## aqueous [NbOCl2(OH)(H2O)2], distorted octahedral, singlet
B3LYP-D4/C-PCM with no outer waters results
O–H bond length of the H with the most positive partial charge: 0.972 Å
zero-point vibrational energy: 174.1 kJ mol⁻¹
CN_Nb: 6

## BOF2(OH)²⁻ (aq), singlet with a tetrahedral ligand arrangement
B3LYP-D4/C-PCM with no outer waters results
O–H bond length of the H with the most positive partial charge: 0.967 Å
zero-point vibrational energy: 63.4 kJ mol⁻¹
CN_B: 4

## monocation [Ga(C2H4NO2)2(H2O)2]⁺ in water solution, octahedral, singlet, ligand bound by 2 amine N and 2 carboxyl O; ligand, in any protonation state: glycinate
B3LYP-D4/C-PCM with no outer waters results
O–H bond length of the H with the most positive partial charge: 0.973 Å
zero-point vibrational energy: 505.9 kJ mol⁻¹
CN_Ga: 6

## [TaO(OH)3(H2O)2](aq), distorted octahedral structure, 2S + 1 = 1
B3LYP-D4/C-PCM with no outer waters results
O–H bond length of the H with the most positive partial charge: 0.971 Å
zero-point vibrational energy: 237.2 kJ mol⁻¹
CN_Ta: 6